First-principles data

[GGA-PBE] KLiTe in P4/nmm, +2% biaxial strain in the (001) plane, other dimensions held: calculated lowest direct bandgap = 2.333 eV
[GGA-PBEsol] PtPdZn2 in Pmmm, +1% biaxial strain in the (001) plane: maximum first-shell bond length around platinum = 2.874 angstrom, strain perpendicular to the (001) plane = -0.823 %
[r²SCAN] tetragonal Mg3 S1 Se2 in I-4m2, No. 119: polycrystalline shear modulus in the Voigt-Reuss-Hill approximation = 18.93 GPa, E_VRH = 50.82 GPa, elastic stiffness coefficient c11 = 85.77 GPa, elastic stiffness coefficient c12 = 29.22 GPa, elastic stiffness coefficient c13 = 46.67 GPa
[revTPSS] hexagonal Mo1 Sb1 in P6_3/mmc, No. 194 (remark: doubtful): mean Fermi velocity ⟨vF⟩ = 3.521 10⁵ m/s